First-principles data

* TiC (space group Fm-3m), Ar trapped at a vacancy of Ti, Ar next to 5 Ti and 9 C, host C displaced off the lattice sites: r²SCAN Ar vibrational energy ħω (lowest of three modes, frozen host lattice) 24 meV, second-lowest of the three local vibrational mode energies of Ar (host atoms fixed) 37 meV, highest Ar vibrational frequency ħω in the rigid-lattice approximation 39 meV